First-principles data

r2SCANh run on Li2PdTeO6 (space group R3, #146), neutral native palladium interstitial (Pd_i), simulation box of 40 atoms finished: calculated widest gap near the Fermi level = 1.587 eV, calculated gap between filled and empty levels = 0.864 eV
HSE12s run on Sr4P2ClBr (space group P2/m, #10) finished: calculated widest gap near the Fermi level = 2.209 eV, calculated gap between filled and empty levels = 2.209 eV
r2SCAN0 run on tetragonal SiS2 (space group I-42d) finished: calculated widest gap near the Fermi level = 5.130 eV, calculated gap between filled and empty levels = 5.130 eV
TPSS run on InGa3Al2P6 (space group Pmm2, #25) finished: calculated widest gap near the Fermi level = 1.563 eV, calculated gap between filled and empty levels = 1.563 eV
HSE06 hybrid DFT run on wurtz-stannite Ag2CdGeS4, sulfur-site selenium (Se_S) (site 2 of 3), sublattice concentration 1/16 finished: calculated widest gap near the Fermi level = 1.640 eV, calculated gap between filled and empty levels = 1.640 eV [measured: undoped Ag2CdGeS4 (orthorhombic, Pna2_1, Pna21): band gap 2.32 eV]
HSE06 hybrid DFT run on KH3Cu2S2O10 (space group C2/m) (remark: doubtful) finished: calculated widest gap near the Fermi level = 3.863 eV
GGA-PBEsol run on Mg5NiO6 (space group C2/m), neutral Mg vacancy (site 1 of 3), 36-atom cell (remark: doubtful: the cell isn't fully relaxed) finished: calculated widest gap near the Fermi level = 1.931 eV, calculated gap between filled and empty levels = 0.000 eV
TM run on Sr3Sc4O9 (space group R3, #146), strontium-site potassium (K_Sr) (site 3 of 3), sublattice concentration 1/6 finished: calculated widest gap near the Fermi level = 3.000 eV, calculated gap between filled and empty levels = 0.000 eV
HSE06 hybrid DFT run on ZnTe (space group F-43m, #216) finished: calculated widest gap near the Fermi level = 2.221 eV, calculated gap between filled and empty levels = 2.221 eV [measured: band gap 2.26 eV (bulk)]
r2SCAN+D3(BJ) run on HfZrS2Se2 (space group P2/m), neutral Hf vacancy (next to 2 S and 4 Se), 24-atom cell finished: calculated widest gap near the Fermi level = 0.808 eV, calculated gap between filled and empty levels = 0.808 eV
DFT-LDA run on KSb2Se4 (space group P-1, #2), neutral vacancy on the antimony sublattice (V_Sb) (3-fold site), simulation box of 28 atoms finished: calculated widest gap near the Fermi level = 0.742 eV, calculated gap between filled and empty levels = 0.000 eV
HSE06 hybrid DFT run on Y3CuO6 (space group P-1, #2) finished: calculated widest gap near the Fermi level = 2.898 eV, calculated gap between filled and empty levels = 2.336 eV